First-principles data

Q: What does HSE03 give for Sb substituting for Nb (site 3 of 3) in monoclinic HfNb3CN2 (C2) (1 in 15)?
A: The density of electronic states g(E) within roughly 0.4 eV on either side of the Fermi level is 0.324 states/eV per atom.

Task: estimate the rev-vdW-DF2 result for the (11-20) surface plane of trigonal Rb2NaMnH6 (P-3m1) (8.9 Å film).
Answer: highest spin moment of any atom 2.175 μB

Q: What does PET-OMAD-S (machine-learned potential) give for the (001) surface plane of orthorhombic In3Te (Pnma) (12.9 Å film)?
A: The surface energy σ is 0.3 J/m^2.

Q: What does LDA give for Pd substituting for Ta (site 1 of 2) in triclinic BiTaO4 (P-1) (1 in 4) (remark: doubtful: the moment doesn't fit the electron count, so bands are partly filled on this k-mesh)?
A: The net spin magnetic moment per cell is 0.589 μB and the highest spin moment of any atom is 0.112 μB.

Task: estimate the r²SCAN result for stannite Cu2ZnGeTe4.
Answer: calculated largest E_g near the Fermi energy 0.254 eV and calculated HOMO-LUMO energy gap ΔE_HL 0.000 eV

Q: What does HSE06 give for the (010) surface plane of orthorhombic InGaAl3Sb5 (Imm2) (6.6 Å film)?
A: The calculated band gap E_g is 0.5 eV.

Q: What does PBEsol give for Ga substituting for In (3-fold site) in Ba3In5 (P63/mmc) (1 in 20)?
A: The density of electronic states g(E) within roughly 0.4 eV on either side of the Fermi level is 0.556 states/eV per atom.

Task: estimate the PET-MAD-S 1.6 (machine-learned potential) result for monoclinic Ba8AuIn2 (C2/m) (remark: without LO-TO splitting).
Answer: highest phonon wavenumber at q = 0 (without LO–TO splitting) 98 cm⁻¹

Task: estimate the optB86b-vdW result for Y substituting for Ba in hexagonal BaRh3Ge2 (P6/mmm) (1 in 6).
Answer: density of electronic states g(E) within roughly 0.4 eV on either side of the Fermi level 0.363 states/eV per atom

Q: What does HSE06 give for a neutral Zn vacancy (next to 2 Ni and 7 Zn) in NiZn6 (Cmcm) (28-atom cell, Ni-rich) (remark: doubtful: it includes the strain energy of another functional's geometry)?
A: The formation enthalpy is 1.2 eV.

Task: estimate the r2SCAN+rVV10 result for Ag substituting for Ru in tetragonal Ti3MoRu2 (P4/mmm) (1 in 8).
Answer: density of electronic states g(E) within roughly 0.4 eV on either side of the Fermi level 0.652 states/eV per atom

Q: What does rMS-RPBEl give for monoclinic Co3Pd3HfGe4 (Pm) (remark: doubtful: it includes the strain energy of another functional's geometry)?
A: The ΔH_f is -0.4 eV per atom.

Q: What does MS0 give for the (110) surface plane of tetragonal Rh5Pt (P4/mmm) (7.6 Å film)?
A: The workfunction is 5.3 eV.

Q: What does HSE06 give for a neutral Ta-on-W antisite in TaW2 (I4/mmm) (27-atom cell, W-rich) (remark: doubtful: it includes the strain energy of another functional's geometry)?
A: The formation enthalpy is 0.6 eV.

Task: estimate the HSE06 result for the (110) surface plane of tetragonal MnBiO4 (I41/amd) (5.1 Å film).
Answer: ionization potential 6.8 eV

Task: estimate the HSE06 result for W3CrB4 (Imm2).
Answer: calculated band gap E_g 0.0 eV